When Si0.5Ge0.5 (alloy, amorphous) is measured, the optical gap is 1.45 eV (film, hydrogenated a-Si,Ge:H, about 50 at.% Ge, glow discharge, Tauc plot). HLE17 predicts that zinc-blende SiGe (+3.6% biaxial strain in the (111) plane) has a theoretical energy band gap of 0.43 eV.
LDA gives YAu2Al3 intermetallic in P6/mmm, no. 191 a theoretical energy band gap of 0.00 eV.